Computed values

## Pd₆SrAs₄ [P6̄m2, #187]
DFT-r2SCAN results
interband ε2 (0.5 eV): 98
interband ε2 (0.75 eV): 51
interband ε2 (1 eV): 37
interband ε2 (1.25 eV): 27
interband ε2 (1.5 eV): 20
interband ε2 (2 eV): 12

## La2Ni3IrGe4 [P4mm]
DFT-r2SCAN results
interband ε2 (0.5 eV): 85
interband ε2 (0.75 eV): 49
interband ε2 (1 eV): 33
interband ε2 (1.25 eV): 23
interband ε2 (1.5 eV): 16
interband ε2 (2 eV): 13

## Pt₂BaSb₂ [C2/m, #12]
DFT-r2SCAN results
interband ε2 (0.5 eV): 48
interband ε2 (0.75 eV): 30
interband ε2 (1 eV): 27
interband ε2 (1.25 eV): 25
interband ε2 (1.5 eV): 17
interband ε2 (2 eV): 11

## In₄Au₃RhSr₂ [P4̄m2, #115]
DFT-r2SCAN results
interband ε2 (0.5 eV): 67
interband ε2 (0.75 eV): 52
interband ε2 (1 eV): 40
interband ε2 (1.25 eV): 24
interband ε2 (1.5 eV): 20
interband ε2 (2 eV): 13

## Sn₃AuIr₄La₂ [P4̄m2, #115]
DFT-r2SCAN results
interband ε2 (0.5 eV): 62
interband ε2 (0.75 eV): 35
interband ε2 (1 eV): 32
interband ε2 (1.25 eV): 32
interband ε2 (1.5 eV): 27
interband ε2 (2 eV): 16

## La6Mg23P [Fm-3m]
DFT-r2SCAN results
interband ε2 (0.5 eV): 67
interband ε2 (0.75 eV): 74
interband ε2 (1 eV): 52
interband ε2 (1.25 eV): 39
interband ε2 (1.5 eV): 34
interband ε2 (2 eV): 18

## AlGaCu [P4/nmm, #129]
DFT-r2SCAN results
interband ε2 (0.5 eV): 67
interband ε2 (0.75 eV): 34
interband ε2 (1 eV): 14
interband ε2 (1.25 eV): 9.9
interband ε2 (1.5 eV): 9.0
interband ε2 (2 eV): 12

## Ta3Rh3Pd2 [Pmmm]
DFT-r2SCAN results
interband ε2 (3 eV): 20
interband ε2 (5 eV): 13

## ZnPt₃SrB [P6/mmm, #191]
DFT-r2SCAN results
interband ε2 (0.5 eV): 33
interband ε2 (0.75 eV): 34
interband ε2 (1 eV): 36
interband ε2 (1.25 eV): 28
interband ε2 (1.5 eV): 19
interband ε2 (2 eV): 16

## Sr2RhCu2 [Immm]
DFT-r2SCAN results
interband ε2 (3 eV): 8.6
interband ε2 (5 eV): 4.1

## PaCoON [P4/mmm, #123]
DFT-r2SCAN results
interband ε2 (3 eV): 8.3
interband ε2 (5 eV): 3.8

## Sc2Ge5 [Pmmn]
DFT-r2SCAN results
interband ε2 (0.5 eV): 85
interband ε2 (0.75 eV): 61
interband ε2 (1 eV): 45
interband ε2 (1.25 eV): 34
interband ε2 (1.5 eV): 32
interband ε2 (2 eV): 22

## In₁₅Mg₄Ca [P4/mmm, #123]
DFT-r2SCAN results
interband ε2 (3 eV): 5.3
interband ε2 (5 eV): 1.4

## Ga₄Au₄Y₃ [Immm, #71]
DFT-r2SCAN results
interband ε2 (0.5 eV): 69
interband ε2 (0.75 eV): 52
interband ε2 (1 eV): 30
interband ε2 (1.25 eV): 21
interband ε2 (1.5 eV): 21
interband ε2 (2 eV): 12

## Al₂Zn₂Ag₇ [Imm2, #44]
DFT-r2SCAN results
interband ε2 (3 eV): 10
interband ε2 (5 eV): 2.9

## ZnZrSc₂N [P4/mmm, #123]
DFT-r2SCAN results
interband ε2 (0.5 eV): 4.7
interband ε2 (0.75 eV): 5.7
interband ε2 (1 eV): 12
interband ε2 (1.25 eV): 15
interband ε2 (1.5 eV): 20
interband ε2 (2 eV): 18

## TaHf₄C₅ [R3̄m, #166]
DFT-r2SCAN results
interband ε2 (0.5 eV): 31
interband ε2 (0.75 eV): 16
interband ε2 (1 eV): 11
interband ε2 (1.25 eV): 9.6
interband ε2 (1.5 eV): 9.3
interband ε2 (2 eV): 14

## Pt₄YLa₂Ge₃ [P4̄m2, #115]
DFT-r2SCAN results
interband ε2 (0.5 eV): 43
interband ε2 (0.75 eV): 33
interband ε2 (1 eV): 26
interband ε2 (1.25 eV): 19
interband ε2 (1.5 eV): 15
interband ε2 (2 eV): 13

## Rb2PaWO6 [Fm-3m]
DFT-r2SCAN results
interband ε2 (0.5 eV): 4.9
interband ε2 (0.75 eV): 1.3
interband ε2 (1 eV): 1.5
interband ε2 (1.25 eV): 6.5
interband ε2 (1.5 eV): 3.7
interband ε2 (2 eV): 0.89

## Sn₂ZnNi₄Y [R3̄m, #166]
DFT-r2SCAN results
interband ε2 (3 eV): 7.6
interband ε2 (5 eV): 8.6

## MnSc₆Sb₂ [P6̄2m, #189]
DFT-r2SCAN results
interband ε2 (3 eV): 9.5
interband ε2 (5 eV): 7.6

## YSc2P3 [Immm]
DFT-r2SCAN results
interband ε2 (3 eV): 11
interband ε2 (5 eV): 8.5

## Zn₉Cu₂Sc [I4₁/amd, #141]
DFT-r2SCAN results
interband ε2 (0.5 eV): 89
interband ε2 (0.75 eV): 65
interband ε2 (1 eV): 48
interband ε2 (1.25 eV): 35
interband ε2 (1.5 eV): 30
interband ε2 (2 eV): 26

## Ti7TaC8 [Fm-3m]
DFT-r2SCAN results
interband ε2 (3 eV): 22
interband ε2 (5 eV): 11

## AuCuPt [I4mm, #107]
DFT-r2SCAN results
interband ε2 (0.5 eV): 24
interband ε2 (0.75 eV): 21
interband ε2 (1 eV): 25
interband ε2 (1.25 eV): 23
interband ε2 (1.5 eV): 23
interband ε2 (2 eV): 18

## Ga₂In₂Ag [Ibam, #72]
DFT-r2SCAN results
interband ε2 (3 eV): 7.1
interband ε2 (5 eV): 2.9

## Au3GaBi2 [Imm2]
DFT-r2SCAN results
interband ε2 (0.5 eV): 77
interband ε2 (0.75 eV): 57
interband ε2 (1 eV): 52
interband ε2 (1.25 eV): 58
interband ε2 (1.5 eV): 47
interband ε2 (2 eV): 26

## PtPdB [Pmn2₁, #31]
DFT-r2SCAN results
interband ε2 (0.5 eV): 20
interband ε2 (0.75 eV): 14
interband ε2 (1 eV): 8.1
interband ε2 (1.25 eV): 5.5
interband ε2 (1.5 eV): 7.8
interband ε2 (2 eV): 17

## NiTeSe₃ [C2/m, #12]
DFT-r2SCAN results
interband ε2 (0.5 eV): 45
interband ε2 (0.75 eV): 44
interband ε2 (1 eV): 33
interband ε2 (1.25 eV): 30
interband ε2 (1.5 eV): 27
interband ε2 (2 eV): 18

## BaCa2MgAu4 [R-3m]
DFT-r2SCAN results
interband ε2 (3 eV): 6.5
interband ε2 (5 eV): 4.6

## Pt₂Ba₆P [C2/m, #12]
r2SCAN+rVV10 results
interband ε2 (0.5 eV): 28
interband ε2 (0.75 eV): 24
interband ε2 (1 eV): 17
interband ε2 (1.25 eV): 13
interband ε2 (1.5 eV): 7.7
interband ε2 (2 eV): 5.9

## Mg6InGa6 [Immm]
DFT-r2SCAN results
interband ε2 (3 eV): 7.7
interband ε2 (5 eV): 1.6